Simulation summary

| crystal | space group | system | method | average DOS within approximately ±0.2 eV of the Fermi level [states/eV per atom] | strain energy Es [meV per atom] | mean in-plane stress (negative in compression) [GPa] |
|---|---|---|---|---|---|---|
| cubic AgTeF₆ | No. 225 | +1.6% equibiaxial strain in (111) | DFT (r2SCAN) | 0.179 | 0.556 | 0.282 |